Crystal & Space group & Theory & Result \\
\hline
orthorhombic PdPt$_{14}$Cu & Amm2 & DFT (r2SCAN) & magnitude of the Cu quadrupole coupling constant 3.86 MHz; position of the highest-frequency peak in the copper NQR spectrum 1.93 MHz \\
monoclinic SrNiSn & C2/m & DFT (r2SCAN) & magnitude of the Ni quadrupole coupling constant 12.1 MHz; position of the highest-frequency peak in the nickel NQR spectrum 6.75 MHz; V$_{zz}$(Sn) 17.6 ×10²¹ V/m²; asymmetry parameter η of the Sn EFG tensor 0.88 \\
orthorhombic LaPtIn & Pnma & DFT (r2SCAN) & magnitude of the In quadrupole coupling constant 137 MHz; position of the highest-frequency peak in the indium NQR spectrum 21.6 MHz \\
Ca3Cu6Zn2 & Im-3m & DFT (r2SCAN) & magnitude of the Cu quadrupole coupling constant 28.2 MHz; position of the highest-frequency peak in the copper NQR spectrum 14.1 MHz; V$_{zz}$(Zn) 6.89 ×10²¹ V/m²; asymmetry parameter η of the Zn EFG tensor 0.00; magnitude of the Zn quadrupole coupling constant 20.3 MHz; position of the highest-frequency peak in the zinc NQR spectrum 6.10 MHz \\